DFT results

[HSE06] ZnO, copper atom occupying a zinc lattice site complexed with an indium atom occupying a zinc lattice site (CuZn–InZn), minimum-energy configuration at every charge state (remark: a doubtful electronic state; its two charges lie on unlike sites or axes; it may have changed its form; not checked against measurements): thermodynamic transition level ε(+1/0) relative to the valence band maximum under -2% biaxial strain in the (001) plane = 2.340 eV
[PBEsol] C-type Sc2O3, vacancy-assisted diffusion of substitutional iron on scandium sites, path: the lowest for long-range travel, charge -3 (remark: a rival form or path lies close; the supercell may bias an open shell's anisotropy; not checked against measurements): lowest principal value of the elastic dipole difference, saddle point minus orientation-averaged ground state (positive = expansive) = -8.4 eV, intermediate principal value of the saddle-point elastic dipole tensor relative to the orientation-averaged ground state (positive = expansive) = -2.1 eV, ΔP_max, largest principal elastic dipole of the transition state after subtracting the orientation-averaged ground-state dipole (positive for dilatation of the crystal) = 5.1 eV